Computed values

With rSCAN, we obtain for monoclinic S2Si3TeY6 [#12] (remark: doubtful: it includes the strain energy of another functional's geometry) an energy of formation of -1.5 eV/atom.

With DFT-r2SCAN, we obtain for rhombohedral Mg4SSe2Te [#160] an energy of formation of -1.4 eV/atom.